Simulation summary

r2SCAN+U gives orthorhombic VAsO4 (Cmmm) a crystallographic density Dx of 5.41 g/cm^3 and a signed distance to the hull of all other phases (positive above) of 24 meV atom⁻¹. DFT-r2SCAN gives trigonal MgBe2N2 (P-3m1) a crystallographic density Dx of 3.08 g/cm^3, a signed distance to the hull of all other phases (positive above) of -93 meV atom⁻¹ and a cohesive energy of 4.99 eV/atom. DFT-PBE predicts that tetragonal Rb2MnCrO4 (I-4) has a total magnetic moment per atom of 0.38 μ_B/atom. DFT-r2SCAN predicts that monoclinic SrCa2N2 (C2/c) has an E_form of -0.84 eV/atom. DFT-PBE gives tetragonal LiMgRh2B (P4/mbm) a volume of 12.9 Å3/atom. DFT-r2SCAN gives trigonal Mn2Ga2S5 (P-3m1) a total magnetic moment per atom of 0.00 μ_B/atom. DFT-r2SCAN gives orthorhombic CrOsO4 (Pnc2) an E_form of -1.66 eV/atom. DFT-r2SCAN gives Sn (I41/a) a crystallographic density Dx of 6.29 g/cm^3, a signed distance to the hull of all other phases (positive above) of 101 meV atom⁻¹, a cohesive energy of 3.16 eV/atom and a Fermi-level density of states of 0.09 per eV per atom. Experiment gives Sn (I41/amd) a cohesive energy of 303 kJ/mol (atomisation enthalpy). Experiment gives Sn (white tin (β, body-centred tetragonal), I41/amd) a density of 7.3 g/cm³. the RPA on formation and cohesion (on PBEsol's orbitals) gives B2 TiBe (remark: from hcp Ti) an E_f (RPA) of -0.17 eV/atom. r2SCAN+U gives tetragonal Tl2ZnNiF6 (P4/mmm) a maximum on-site magnetic moment of 1.76 μ_B, a saturation magnetization of 0.00 T and an energy change from FM to the most stable non-FM ordering of -22 meV per magnetic atom. DFT-PBEsol predicts that CrB-type ZrAl (Cmcm) has a total magnetic moment per atom of 0.00 μ_B/atom. r2SCAN+rVV10 predicts that Y(OH)3 (P21) has a calculated energy gap of 5.69 eV. DD-r2SCANH predicts that monoclinic AlV2BO8 (C2) has a DD-r2SCANH minimum direct gap minus fundamental gap of 0.21 eV. DFT-PBE gives tetragonal Mn4Pt4N (P4/mmm) a total magnetic moment per atom of 0.00 μ_B/atom. DFT-PBE gives HfIr2Pt (P4/mmm) a total magnetic moment per atom of 0.00 μ_B/atom. DFT-PBE gives Ba2ThS6 (P42/nmc) a crystallographic density Dx of 4.69 g/cm^3, a signed distance to the hull of all other phases (positive above) of -6 meV atom⁻¹ and a cohesive energy of 4.84 eV/atom.